First-principles data

Within r²SCAN, MgO₈P₂SnSr in P1̄ is found to have an elastic stiffness constant C44 of 23.4 GPa, an elastic stiffness constant C55 of 28.1 GPa, an elastic stiffness constant C66 of 30.0 GPa, an elastic stiffness constant C14 of -1.6 GPa, an elastic stiffness constant C15 of -25.4 GPa and an elastic stiffness constant C16 of -15.1 GPa.
Within r²SCAN, La3Pt4Al4 in Immm is found to have a shortest Pt–Al bond length of 2.61 Å and a shortest La–Pt bond length of 2.96 Å.
Within r2SCAN+rVV10, C₁₇H₁₁N₃ in P1̄ is found to have a conduction-band effective mass of 5.30 m_e.
Ca₅Ga₂Mg in I4/mcm was studied in r²SCAN, where its magnetization M equals 0.04 μ_B/atom.
Within r²SCAN, CsF₆HgRb₂ in P2₁/c is found to have a Cs 5p orbital occupancy per atom of 5.9, a cesium 5p band centre (filled states only, valence band top at zero) of -5.82 eV, a Rb 4p orbital occupancy per atom of 6.0, a rubidium 4p band centre (filled states only, valence band top at zero) of -8.21 eV, a Hg 5d orbital occupancy per atom of 9.5 and a mercury 5d band centre (filled states only, valence band top at zero) of -5.09 eV.
Within r2SCAN with spin–orbit coupling, Bi₄HgS₇ in Cm is found to have a r2SCAN gap with SOC of 0.53 eV.
Within r²SCAN, Ca₄SrZn₅ in P4/mmm (remark: metallic, and in good metals electrons carry most of the heat) is found to have a bulk modulus divided by modulus of rigidity of 1.45, a speed of longitudinal sound waves of 4.20 km/s, a transverse speed of sound of 2.52 km/s, a Debye sound velocity vD of 2.79 km/s, a Debye temperature θD of 282 K and a minimum lattice thermal conductivity κ_min of 0.60 W/(m·K).
Li4VBr6F in Cm was studied in r2SCAN+U+rVV10, where its V 3d orbital occupancy per atom equals 3.3, its vanadium 3d band centre (filled states only, valence band top at zero) equals -1.50 eV, its Br 4p orbital occupancy per atom equals 5.5, its bromine 4p band centre (filled states only, valence band top at zero) equals -1.73 eV, its F 2p orbital occupancy per atom equals 5.9 and its fluorine 2p band centre (filled states only, valence band top at zero) equals -4.37 eV.